DFT results

r2SCAN+U predicts that BaCu(TeO3)2 in C2/c has a mean Bader basin volume (Ba) of 26.0 Å³, a mean Bader basin volume (Cu) of 10.9 Å³, a mean Bader basin volume (Te) of 19.4 Å³ and a mean Bader basin volume (O) of 17.0 Å³. r2SCAN+rVV10 gives Hg5SeS4 in P3m1 a mean Bader basin volume (Hg) of 25.6 Å³, a mean Bader basin volume (Se) of 29.6 Å³ and a mean Bader basin volume (S) of 26.3 Å³. r2SCAN meta-GGA predicts that NaBiCd₂F₈ in I4/mmm, tetragonal has a mean Bader basin volume (Na) of 8.0 Å³, a mean Bader basin volume (Bi) of 16.2 Å³, a mean Bader basin volume (Cd) of 13.9 Å³ and a mean Bader basin volume (F) of 13.8 Å³. r2SCAN+rVV10 predicts that Rb₂SmYSe₄ in P2/m, monoclinic has a mean Bader basin volume (Rb) of 28.2 Å³, a mean Bader basin volume (Sm) of 18.7 Å³, a mean Bader basin volume (Y) of 15.5 Å³ and a mean Bader basin volume (Se) of 38.8 Å³. r2SCAN meta-GGA predicts that Ca₃Pt₄Sn₄ in I-43m, cubic has a mean Bader basin volume (Ca) of 16.2 Å³, a mean Bader basin volume (Pt) of 29.4 Å³ and a mean Bader basin volume (Sn) of 26.0 Å³. r2SCAN+rVV10 gives NpTe in Pm-3m a mean Bader basin volume (Np) of 24.3 Å³ and a mean Bader basin volume (Te) of 31.7 Å³. r2SCAN meta-GGA predicts that Zr5AgIn3 in P63/mcm has a mean Bader basin volume (Zr) of 18.2 Å³, a mean Bader basin volume (Ag) of 22.6 Å³ and a mean Bader basin volume (In) of 27.9 Å³. r2SCAN meta-GGA gives TaNiPd6 in I4/mmm a mean Bader basin volume (Ta) of 12.3 Å³, a mean Bader basin volume (Ni) of 11.4 Å³ and a mean Bader basin volume (Pd) of 15.5 Å³. r2SCAN meta-GGA predicts that Y₅Rh₄Ga in P4/mmm, tetragonal has a mean Bader basin volume (Y) of 15.0 Å³, a mean Bader basin volume (Rh) of 25.9 Å³ and a mean Bader basin volume (Ga) of 26.6 Å³. r2SCAN meta-GGA predicts that Ca₃Zn₄Ge₂ in C2/m, monoclinic has a mean Bader basin volume (Ca) of 14.3 Å³, a mean Bader basin volume (Zn) of 22.1 Å³ and a mean Bader basin volume (Ge) of 30.3 Å³. r2SCAN meta-GGA gives Ca₂Mg₅P₃N₂ in I4/mmm, tetragonal a mean Bader basin volume (Ca) of 13.6 Å³, a mean Bader basin volume (Mg) of 5.5 Å³, a mean Bader basin volume (P) of 36.3 Å³ and a mean Bader basin volume (N) of 18.5 Å³. r2SCAN meta-GGA gives TiP₂O₇ in C2/c, monoclinic a mean Bader basin volume (Ti) of 6.8 Å³, a mean Bader basin volume (P) of 2.7 Å³ and a mean Bader basin volume (O) of 14.4 Å³.